Simulation summary

reaction Ru(C6H6)(chd)* → Ru(cyclo[CCHCHCHCHCH])(chd)* + H* on Ru(0001) precovered with 1.3 chd per nm², 1.59 nm² cell, chd: 1,3-cyclohexadiene by r²SCAN+rVV10//rev-vdW-DF2 (remark: the same calculation in rev-vdW-DF2 missed its lab check on clean surfaces' barriers; the search may have missed a lower arrangement of the layer) => forward activation barrier from the adsorbed reactant 0.68 eV, difference in gas-referenced transition-state energy between the covered and clean surfaces (covered − clean) 0.58 eV
reaction Al(CH3CH(CH2)CH3)(Cp)* → Al(Cp)* + CH3CH(CH2)CH3* on Al-terminated RuAl(100) by optB88-vdW//rev-vdW-DF2 (remark: the same calculation in rev-vdW-DF2 missed its lab check; the saddle has no imaginary mode on a rigid slab) => forward activation barrier from the adsorbed reactant 0.68 eV
decomposition of surface-bound CCCHCHO to surface-bound CCCHCO and hydrogen adatom on Cu(111) by r²SCAN+rVV10//rev-vdW-DF2 (remark: the same calculation in rev-vdW-DF2 missed its lab check) => forward activation barrier from the adsorbed reactant 1.28 eV
splitting of chemisorbed CH3CH2CH3 into adsorbed CH3CH2CH2 and a hydrogen adatom on Si-terminated C54-type TiSi2(111) by rev-vdW-DF2 (remark: this method missed its lab check) => forward activation barrier from the adsorbed reactant 1.43 eV, TS energy vs. gas-phase reactant 1.13 eV
surface reaction CCCCC_ads → CCCC_ads + C_ads at the Al/Co-terminated (110) surface of CoAl by optB88-vdW//rev-vdW-DF2 (remark: the same calculation in rev-vdW-DF2 missed its lab check) => forward activation barrier from the adsorbed reactant 1.47 eV
dissociation step *CNH2 → *NH2 + *C on the (111) facet of Ir by rev-vdW-DF2 (remark: this method missed its lab check) => forward activation barrier from the adsorbed reactant 1.80 eV
SiHI(ads) → SiI(ads) + H(ads) on Si-terminated PtSi(011) (axes b < a < c) by RPBE//rev-vdW-DF2 => forward activation barrier from the adsorbed reactant 0.45 eV
the reaction BHOH* → BOH* + H* on Mo(110) by optB88-vdW//rev-vdW-DF2 (remark: the same calculation in rev-vdW-DF2 missed its lab check) => forward activation barrier from the adsorbed reactant 0.16 eV